DFT results

Within r²SCAN+rVV10, P-3m1 PtTe2(0001) on P-6m2 ZrTe(10-11) is found to have a shortest film–substrate distance of 2.82 Å.
V2AlC (0001) [P63/mmc]/BiAlO3 (11-20) [R3c] was studied in r²SCAN+rVV10, where its shortest film–substrate distance equals 1.96 Å and its interface dipole Δ equals 1.19 eV.
TiN (100) [Fm-3m]/MgSe (100) [Fm-3m] was studied in r²SCAN+rVV10, where its shortest film–substrate distance equals 2.18 Å and its interface dipole Δ equals -0.510 eV.
PrCd (111) [Pm-3m]/MoS2 (0001) [R3m] was studied in r²SCAN+rVV10, where its shortest film–substrate distance equals 2.91 Å and its interface dipole Δ equals -2.17 eV.
ThN (111) [Fm-3m]/Lu2Si2O7 (010) [C2/m], lattice match 3 was studied in r²SCAN+rVV10, where its shortest film–substrate distance equals 2.20 Å and its interface dipole Δ equals 2.35 eV.
Within r²SCAN+rVV10, Sr2Nb5O9 (001) [P4/mmm]/SrO2 (001) [I4/mmm] is found to have a shortest film–substrate distance of 1.75 Å and an interface dipole Δ of -1.61 eV.
Within r²SCAN+rVV10, Fm-3m TiC(100) on Cmcm BaZnOS(010) is found to have a shortest film–substrate distance of 2.62 Å and an interface dipole Δ of 0.271 eV.
Pt (111) [Fm-3m]/SrTe (100) [Fm-3m] was studied in r²SCAN+rVV10, where its shortest film–substrate distance equals 2.68 Å and its interface dipole Δ equals 2.43 eV.
Within r²SCAN+rVV10, Cu (100) [Fm-3m]/As2Te3 (201) [C2/m], lattice match 2 is found to have a shortest film–substrate distance of 2.36 Å and an interface dipole Δ of -0.166 eV.
Within r²SCAN+rVV10, Ti3Al (20-21) [P63/mmc]/HgCdTe2 (100) [P-4m2] [zincblende (110)] is found to have a shortest film–substrate distance of 2.70 Å and an interface dipole Δ of -0.104 eV.
P4/nmm TaMoN(001) on I-4 ZnGa2Te4(001), fit 2 was studied in r²SCAN+rVV10, where its shortest film–substrate distance equals 2.62 Å and its interface dipole Δ equals -1.74 eV.
Within r²SCAN+rVV10, Fm-3m TiN(100) on Fm-3m YN(100) is found to have a shortest film–substrate distance of 2.42 Å and an interface dipole Δ of 0.224 eV.
PtCoO2 (0001) [R-3m]/MgB4 (100) [Pnma] was studied in r²SCAN+rVV10, where its shortest film–substrate distance equals 2.09 Å and its interface dipole Δ equals 1.27 eV.
BaPd (010) [Cmcm]/GeO2 (100) [P42/mnm] was studied in r²SCAN+rVV10, where its shortest film–substrate distance equals 2.59 Å and its interface dipole Δ equals -3.27 eV.
Within r²SCAN+rVV10, NdSe (100) [Fm-3m]/CdSiAs2 (110) [I-42d], lattice match 2 is found to have a shortest film–substrate distance of 2.91 Å and an interface dipole Δ of -1.74 eV.
Within r²SCAN+rVV10, LaBr3 (10-10) [P63/m]/MgB4 (001) [Pnma] is found to have a shortest film–substrate distance of 2.49 Å and an interface dipole Δ of 0.314 eV.
Within r²SCAN+rVV10, TiSe2 (0001) [P-3m1]/GeS (100) [Pnma] is found to have a shortest film–substrate distance of 3.30 Å and an interface dipole Δ of 0.470 eV.
YAlO3 (001) [Pnma]/SiO2 (10-10) [P3221] was studied in r²SCAN+rVV10, where its shortest film–substrate distance equals 1.61 Å.
Pd5B2 (100) [C2/c]/GeSb2Te4 (0001) [R-3m] was studied in r²SCAN+rVV10, where its shortest film–substrate distance equals 2.56 Å and its interface dipole Δ equals 0.0166 eV.
Within r²SCAN+rVV10, Pt (100) [Fm-3m]/BaO (100) [Fm-3m], lattice match 2 is found to have a shortest film–substrate distance of 2.11 Å and an interface dipole Δ of 3.70 eV.
Within r²SCAN+rVV10, NbN (100) [Fm-3m]/NbRuSb (100) [F-43m] is found to have a shortest film–substrate distance of 2.02 Å and an interface dipole Δ of -0.612 eV.
Within r²SCAN+rVV10, TiN (100) [Fm-3m]/RbHoS2 (10-14) [R-3m] is found to have a shortest film–substrate distance of 2.47 Å and an interface dipole Δ of 0.311 eV.
P6/mmm BaAg5(11-21) on Cmcm CaSO4(001) was studied in r²SCAN+rVV10, where its shortest film–substrate distance equals 2.78 Å and its interface dipole Δ equals 0.112 eV.
Pd (110) [Fm-3m]/AgI (110) [F-43m] was studied in r²SCAN+rVV10, where its shortest film–substrate distance equals 2.63 Å and its interface dipole Δ equals -1.12 eV.
LaMg2 (111) [Fd-3m]/ZnCN2 (110) [I-42d] was studied in r²SCAN+rVV10, where its shortest film–substrate distance equals 2.36 Å and its interface dipole Δ equals -1.14 eV.
Within r²SCAN+rVV10, Ti3AlC2 (0001) [P63/mmc]/GaN (10-10) [P63mc] is found to have a shortest film–substrate distance of 2.03 Å and an interface dipole Δ of 0.661 eV.
Within r²SCAN+rVV10, F-43m BN(111)A on P4bm Ba2TiSi2O8(100), fit 2 is found to have a shortest film–substrate distance of 1.42 Å.
Within r²SCAN+rVV10, Si (110) [Fd-3m]/CuRhO2 (10-14) [R-3m], lattice match 2 is found to have a shortest film–substrate distance of 1.67 Å.
Within r²SCAN+rVV10, I41/amd Mo2N(001) on I4/m Ba2CaWO6(110) is found to have a shortest film–substrate distance of 2.08 Å and an interface dipole Δ of 0.551 eV.
Within r²SCAN+rVV10, Pb (100) [Fm-3m]/MgCN2 (01-12) [R-3m] is found to have a shortest film–substrate distance of 3.01 Å and an interface dipole Δ of 0.329 eV.
LaNbO4 (110) [C2/c]/SiO2 (01-11) [P3221] was studied in r²SCAN+rVV10, where its shortest film–substrate distance equals 1.58 Å.
AgScO2 (0001) [R-3m]/Si (111) [Fd-3m], lattice match 3 was studied in r²SCAN+rVV10, where its shortest film–substrate distance equals 2.30 Å.